Simulation summary

Formula & Symmetry & Case & Method & Result \\
\hline
LiCdSeCl & R3m & - & DFT-PBEsol & bulk modulus 31 GPa \\
CsKSbF$_{6}$ & P3m1 & constrained to the CsKBiF$_{6}$ lattice & MS-PBEl & density of states within about 0.2 eV of the Fermi level 0.515 states/eV per atom \\